| crystal | symmetry | system | functional | remark | result |
|---|---|---|---|---|---|
| Cu₂GaGePS₃ | Cm, no. 8 | - | r2SCAN | - | magnetization M 0.0 μ_B/atom |
| PbGe₇ | P4̄3m, no. 215 | - | LDA | - | modulus of elasticity in shear 37 GPa; E-modulus 93 GPa |
| HfZrIr | Pnma | (001) surface | r2SCAN | on (001), with the saddle 0.88 eV below the gas | Ea(H₂O(g) dissociative adsorption, r2SCAN) 0.00 eV |
| L11 PtCu | R3̄m, no. 166 | - | r2SCAN | - | E_form -0.2 eV per atom |